Ga3Y6In2Si in I4mm, no. 107 | TM | enthalpy of formation -0.61 eV/atom
LaAcK2Se4 in P2/m, no. 10 | r²SCAN+SOC | enthalpy of formation -2.10 eV/atom
KNaIn2Br4 in P2/m | r²SCAN+SOC | enthalpy of formation -1.37 eV/atom
Ag3AsSe4 in P-43m, no. 215 | HSE06 | enthalpy of formation -0.11 eV/atom
Zn3PbTeSe2S in Pm, no. 6 | MACE-MPA-0 (machine-learned potential) | enthalpy of formation -0.54 eV/atom
FeB2 in Pmmn, no. 59 | PET-OMat-S (machine-learned potential) | enthalpy of formation -0.27 eV/atom
GaIn3BNP4 in Cm, no. 8 | LDA (remark: doubtful: it includes the strain energy of another functional's geometry) | enthalpy of formation -0.15 eV/atom
Zn2InGa3O8 in R-3m | PBEsol | enthalpy of formation -1.76 eV/atom
Al3Ni2Ti in P-3m1, no. 164 | WC (remark: doubtful: it includes the strain energy of another functional's geometry) | enthalpy of formation -0.52 eV/atom
Pb3Se2Te in P21/m, no. 11 | BEEF-vdW (remark: doubtful: it includes the strain energy of another functional's geometry) | enthalpy of formation -0.52 eV/atom
Al5PAsSb3 in R3m, no. 160 | SCAN+rVV10 (remark: doubtful: it includes the strain energy of another functional's geometry) | enthalpy of formation -0.31 eV/atom
Al2BaB2O7 in R32, no. 155 | r²SCAN+D3(BJ)-ATM (remark: doubtful: it includes the strain energy of another functional's geometry) | enthalpy of formation -2.72 eV/atom
GaNiTi4C2 in P-6m2, no. 187 | MS1 | enthalpy of formation -0.66 eV/atom
Ni5CoFe2 in P2/m, no. 10 | PBEsol | enthalpy of formation -0.05 eV/atom
AlCuRu2 in Pmmm, no. 47 | PBEsol | enthalpy of formation -0.04 eV/atom
Al5Si in P-62m | MS0 | enthalpy of formation 0.14 eV/atom